DFT results

r2SCAN+rVV10 predicts that Sr2InSbTe5 (space group Cmc21) has an atomic volume of 33.9 Å^3/atom.

r2SCAN+U+rVV10 shifted to the HSE06 gap predicts that RbCaMnCl5 (space group C2/c) has a long-wavelength refractive index of 1.63, an optical permittivity ε_opt of 2.65, an optical constant n at 589 nm of 1.65, a long-wavelength Δn of 0.020, a birefringence at a wavelength of 589 nm of 0.022 and a V_d of 44.